orthorhombic ordered Ge₀.₅Si₀.₅O₂ (space group #65) by DFT-PBEsol -> hole effective mass (harmonic mean over directions) 1.258 m0
trigonal AlGaInN₃ (space group #156), under biaxial strain of +2.25% in the (0001) plane, other dimensions fixed by DFT-PBEsol -> hole effective mass (harmonic mean over directions) 0.444 m0, ΔE vs. the undeformed cell 14.41 meV per atom, mean in-plane normal stress in the tension-positive convention 8.055 GPa
m-HfO₂, (100) plane strained biaxially by -0.5% by DFT-PBEsol (remark: doubtful) -> hole effective mass (harmonic mean over directions) 2.442 m0
pyrite-type CdSe₂ by DFT-PBE -> hole effective mass (harmonic mean over directions) 0.411 m0